{"formula": "monoclinic C13H14Cl2N4OZn", "sg": "P2/c, #13", "xc": "r2SCAN+rVV10 shifted to the HSE06 gap", "n (E ∥ b, λ = 589 nm)": 1.72, "RI at 589 nm (vibration direction 52° from a)": 1.77, "principal index of refraction at λ = 589 nm with vibration direction 20° from c": 1.87}
{"formula": "monoclinic SnAl2OCl6", "sg": "P21/c, #14", "xc": "r2SCAN+rVV10 shifted to the HSE06 gap", "RI at 589 nm (vibration direction 11° from a)": 1.80, "n (E ∥ b, λ = 589 nm)": 1.82, "principal index of refraction at λ = 589 nm with vibration direction 31° from c": 1.83}